Simulation summary

HSE06 gives Pt3PdSi4 in Cc, No. 9 (remark: doubtful: it includes the strain energy of another functional's geometry) a formation energy from the elements of -0.8 eV/atom. HSE06 gives Cu3V in P6_3/mmc, No. 194 a formation energy from the elements of 0.1 eV/atom. r2SCAN+D3(BJ) gives ordered WTe0.75Se1.25 in Cm, No. 8 a formation energy from the elements of -0.4 eV/atom. HSE06 predicts that Hg2Ba4AsP3 in P1, No. 1 (P1 order with 38% unlike pairs) has a formation energy from the elements of -1.0 eV/atom. PET-MAD-S 1.6 (machine-learned potential) gives V2TiZr3Ge4 in Amm2, No. 38 a formation energy from the elements of -0.7 eV/atom. HSE06 predicts that Pt4TaCa2Si3 in P-4m2, No. 115 has a formation energy from the elements of -0.9 eV/atom. SevenNet-0 (machine-learned potential) gives Pb6SnO8 in Fm-3m a formation energy from the elements of -1.1 eV/atom. PET-OMat-S (machine-learned potential) predicts that ordered MoTe1.25S0.75 in Cm, No. 8 (remark: doubtful: it includes the strain energy of another functional's geometry) has a formation energy from the elements of -0.5 eV/atom. rev-vdW-DF2 gives ordered MoS0.5Te1.5 in Pm, No. 6 a formation energy from the elements of -0.4 eV/atom. LDA gives GaNiPtIr in P4/nmm, No. 129 (remark: doubtful: it includes the strain energy of another functional's geometry) a formation energy from the elements of -0.3 eV/atom. r2SCAN gives Be5Hg3S7Se in P3m1, No. 156 a formation energy from the elements of -0.7 eV/atom. PBEsol gives Rb2AuNiF6 in Fm-3m a formation energy from the elements of -1.9 eV/atom.